At the r2SCAN level, a (001)-oriented film of BiAlO<sub>3</sub> (thickness ≈ 10 Å, indices referred to the ordered cell, Ga substituted for the outermost Bi) shows an electron affinity of 3.3 eV. At the PBEsol level, the InAlSe<sub>2</sub>(001) surface (space group #15) (12.3 Å thick) shows an electron affinity of 4.1 eV. At the LDA level, the In<sub>4</sub>AlN<sub>5</sub>(010) surface (space group #8) (6.9 Å thick) shows an electron affinity of 4.9 eV. According to HSE06+D3(BJ), a sheet of HfTeHI (space group R3m) (2 layers) (remark: doubtful) has an electron affinity of 2.1 eV. According to HSE06, the SrCuS<sub>2</sub>(001) surface (space group #63) (4.5 Å thick) has an electron affinity of 4.4 eV. At the rMS-RPBEl level, ordered In$_{0.5}$Ga$_{0.5}$AlO$_{3}$ (100) (space group C2/c, No. 15) (8.0 Å thick film) shows an electron affinity of 4.6 eV. At the PBEsol+D3(BJ)+SOC level, the GaAlP<sub>2</sub>(001) surface (space group #10) (19.4 Å thick) shows an electron affinity of 4.1 eV. According to HSE06, a two-dimensional crystal of PbB<sub>2</sub>O<sub>3</sub>F<sub>2</sub> (space group #157) (1-layer) (remark: doubtful) has an electron affinity of 7.0 eV. According to WC, the LaBrI<sub>2</sub>(001) surface (space group #11) (22.5 Å thick) has an electron affinity of 3.9 eV. In experiments on ZnO (P63mc), the electron affinity is 4.17 eV (from conduction band minimum versus vacuum). At the optB88-vdW level, the ZnO(100) surface (space group #61) (8.2 Å thick) shows an electron affinity of 4.2 eV. At the MS1 level, a sheet of GeSSe (space group Pmm2) (3 layers) (remark: doubtful) shows an electron affinity of 3.9 eV. According to r2SCAN, the In<sub>2</sub>BiTe(001) surface (space group #63) (12.3 Å thick) has an electron affinity of 4.1 eV.